First-principles data

Within r²SCAN, CaSmNi2Ga2 (P4mm) (remark: 4f moments left out) is found to have a net magnetization of 0.00 μ_B/atom.

Within HSEsol, BiCu16Ga8Al7Te32 (P-4, #81) is found to have a net magnetization of 0.00 μ_B/atom.

Within r²SCAN+U, Cs2FeAlO4 (F-43m, #216) is found to have a net magnetization of 0.00 μ_B/atom.

Within r²SCAN, Pa2GeO6 (Cm, #8) is found to have a net magnetization of 0.00 μ_B/atom.

Within r²SCAN, KNaGa2O(BO3)2 (P-31c) is found to have a net magnetization of 0.00 μ_B/atom.

Within r²SCAN, Mg16NiTi15O48 (R3, #146) is found to have a net magnetization of 0.00 μ_B/atom.

Within r²SCAN, Ga2Ti43O22 (P3m1, #156) is found to have a net magnetization of 0.00 μ_B/atom.

Within r²SCAN, Tb3H5Se2 (P6_3/mmc, #194) (remark: 4f moments left out) is found to have a net magnetization of 0.00 μ_B/atom.

Within r²SCAN, Ag2Al2O5 (C2/m, #12) is found to have a net magnetization of 0.00 μ_B/atom.

Within r²SCAN, Ag3Pb2Ge3P6 (I-43m, #217) is found to have a net magnetization of 0.00 μ_B/atom.

Re9Al8Si10 (P4/nmm) was studied in r²SCAN, where its net magnetization equals 0.00 μ_B/atom.

Ca4Ni3Sc(P2O7)4 (P1) was studied in r²SCAN+U (remark: the magnetic order is undecided), where its net magnetization equals 0.07 μ_B/atom.